DFT results

* Al2InSc2N5 (space group R-3m, #166), +2% uniaxial deformation along [0001]: r2SCAN meta-GGA atomic volume 10.6 A^3/atom
* NbMo3C2N2 (space group Pm), -1.6% biaxial strain in the (010) plane: BLYP atomic volume 10.8 A^3/atom